RPBE on rescaled rev-vdW-DF2 geometries gives an interstitial hydrogen impurity just beneath the (10-11) face of ruthenium (1.5 H/nm², most stable site at a depth of 2.15–4.3 Å) an absorption energy (H taken from gaseous ½ H2, negative if exothermic) of 0.42 eV. r²SCAN+rVV10 on rescaled rev-vdW-DF2 geometries gives an interstitial phosphorus impurity just beneath the (100) face of molybdenum (1.3 P/nm², most stable site at a depth of 2.15–4.3 Å) (remark: the same calculation in rev-vdW-DF2 missed its lab check on pure metals) an absorption energy (P taken from gaseous PH3 minus 3/2 H2, negative if exothermic) of 3.25 eV and an energy relative to P on the surface of 6.66 eV.